r2SCAN+rVV10 predicts that GaIn2BSb4 (Pm) (remark: doubtful: it includes the strain energy of another functional's geometry) has an energy relative to the composition-weighted average of InBSb2 and InGaSb2 in their P3m1 forms of 0.949 meV/atom.